1. AlInPSb (Pmm2): PBEsol+D3(BJ) calculated smallest valence-to-conduction band gap at the same k-point 0.344 eV